crystal, symmetry, method, remark, bulk elastic modulus [GPa]
PtCl3I, C2/m, rVV10, -, 30
Cs₂SICl₃Br₂, #42, PBEsol, -, 11
Cu3SbTe2S2, Cmm2, PBEsol, -, 67
ZnCdMgS₃, #1, PBEsol, -, 65
PbSn2Te3, P-3m1, PBEsol, -, 46
CoMgSb, #216, PET-OMat-S (machine-learned potential), -, 87
ZnCd₃S₃Te, #156, PET-OMat-S (machine-learned potential), -, 48
Nb₃Te₂, #139, HSE06+D3(BJ), -, 99
AgLa3Y2, P4/mmm, SevenNet-0 (machine-learned potential), -, 37
AlPtCaBa, #160, PBEsol, -, 23
ScLaGe₂O₇, #5, SevenNet-0+D3(BJ) (machine-learned potential), -, 111
CaSr₂Ba₂O₅, #8, rigid-ion Morse (force field), -, 71
Ga₃GeSe₂, #71, PET-OMAD-S (machine-learned potential), -, 62
GaSrBa, #216, PBEsol, -, 21
LaCsSe₂, #166, PET-OMAD-S (machine-learned potential), -, 32
Al₂ZnMo, #139, PBEsol, -, 152
Ca4ScGa5O13, I-4, PBEsol, "doubtful: the cells may differ in a second way, such as a distortion that only some of them made, so their differences needn't come from the stated change", 31
Al₂SbBi, #115, r2SCAN, -, 50
La2RuAlO6, R-3, MACE-MPA-0 (machine-learned potential), -, 175
LaAg4Zn, Cmmm, HSE06, -, 74
Ba6SSe3Te2, C2/m, PET-OMAD-S (machine-learned potential), -, 36
SrZnSi2N4, I-4, PBEsol, -, 149
Sn₂AgMg, #123, PBEsol, -, 62
Al₄Pd₃Ir, #123, PBEsol, -, 187
IrMoGeSi, #65, PBEsol, -, 237
NbTa₂AsP₂, #38, HSE06, -, 205
Bi₂Ca₂RbCs, #99, PBEsol, -, 17
SrPb3Ga4O10, P1, PBEsol, -, 121
TaNbC, #11, SevenNet-0 (machine-learned potential), -, 234
Hg₄Mg₂SeS₅, #8, PET-OMAD-S (machine-learned potential), -, 56
Nb₂SrBaO₆, #225, PBEsol, -, 189
Au₅Ag₃, #38, PBEsol, -, 151